Hf on C's site in 3C-SiC (F-43m) (with the pure elements as reservoirs) was studied in r²SCAN with HSE06 band edges (remark: not converged with the cell's size; not checked against measurements), where its formation energy with the Fermi level at midgap equals 8.15 eV and its lowest-formation-energy charge state at midgap equals 2 e. A nitrogen interstitial in ordered PbZr0.5Ti0.5O3 (R3m) (Δμ_i = 0 for all elements, relative to the elemental phases) was studied in rev-vdW-DF2 with HSE06 band edges (remark: a lower state may be missing; not checked against measurements), where its formation energy with the Fermi level at midgap equals 3.14 eV and its lowest-formation-energy charge state at midgap equals -1 e. Within rev-vdW-DF2 with HSE06 band edges, Se on As's site in CuAu-ordered GaAlAs2 (P-4m2) (an ordered alloy, with the pure elements as reservoirs) (remark: not checked against measurements) is found to have a formation energy with the Fermi level at midgap of -0.18 eV and a lowest-formation-energy charge state at midgap of 1 e. Tin-site rhodium in rutile tin dioxide (Δμ_i = 0 for all elements, relative to the elemental phases) was studied in rev-vdW-DF2 with HSE06 band edges (remark: not checked against measurements), where its formation energy with the Fermi level at midgap equals 3.02 eV and its lowest-formation-energy charge state at midgap equals 1 e. Germanium-site sulfur in ordered Ge0.25Si0.75 (P-4m2) (ordered compound, μ_i set to the pure elements) was studied in hybrid DFT (HSE06) (remark: not checked against measurements), where its formation energy with the Fermi level at midgap equals 1.35 eV, its lowest-formation-energy charge state at midgap equals 1 e, its charge-state +2 formation energy (E_F at the VB maximum) equals 0.47 eV, its charge-state +1 formation energy (E_F at the VB maximum) equals 0.89 eV and its charge-state 0 formation energy (E_F at the VB maximum) equals 1.52 eV. Arsenic-site indium in monoclinic arsenic triselenide (P21/c) (occupying the 4e lattice site, which has 3 selenium nearest neighbours at 2.42 Å on average, with atoms exchanged with the pure elemental phases) was studied in r²SCAN+rVV10 with HSE06 band edges (remark: not checked against measurements), where its formation energy with the Fermi level at midgap equals -0.56 eV and its lowest-formation-energy charge state at midgap equals 0.00 e. Antimony-site tellurium in zinc-blende aluminum antimonide (Δμ_i = 0 for all elements, relative to the elemental phases) was studied in r²SCAN+rVV10 with HSE06 band edges (remark: not checked against measurements), where its formation energy with the Fermi level at midgap equals -0.02 eV and its lowest-formation-energy charge state at midgap equals 1 e. Within r²SCAN+rVV10 with HSE06 band edges, tin-site lithium in alpha-tin monoxide (Δμ_i = 0 for all elements, relative to the elemental phases) (remark: an unsure finite-size correction; not checked against measurements) is found to have a formation energy with the Fermi level at midgap of -1.47 eV and a lowest-formation-energy charge state at midgap of -1 e. Within r²SCAN with HSE06 band edges, a nitrogen interstitial in β-gallium oxide (C2/m) (Δμ_i = 0 for all elements, relative to the elemental phases) (remark: a lower state may be missing; not checked against measurements) is found to have a formation energy with the Fermi level at midgap of 4.55 eV and a lowest-formation-energy charge state at midgap of 1 e. A tantalum interstitial in ceria (CeO2) (Δμ_i = 0 for all elements, relative to the elemental phases) was studied in rev-vdW-DF2 with HSE06 band edges (remark: a lower state may be missing; an unsure finite-size correction; not checked against measurements), where its formation energy with the Fermi level at midgap equals -1.95 eV and its lowest-formation-energy charge state at midgap equals 4 e. Tellurium-site antimony in paratellurite (tellurium dioxide) (Δμ_i = 0 for all elements, relative to the elemental phases) was studied in r²SCAN with HSE06 band edges (remark: not checked against measurements), where its formation energy with the Fermi level at midgap equals -0.70 eV and its lowest-formation-energy charge state at midgap equals -1 e. Within hybrid DFT (HSE06), titanium-site boron in tetragonal barium titanate (Δμ_i = 0 for all elements, relative to the elemental phases) (remark: the perfect host is probably unstable at 0 K; a hybrid suits this metal reservoir poorly; not checked against measurements) is found to have a formation energy with the Fermi level at midgap of 4.27 eV, a lowest-formation-energy charge state at midgap of -1 e and a charge-state -1 formation energy (E_F at the VB maximum) of 5.95 eV.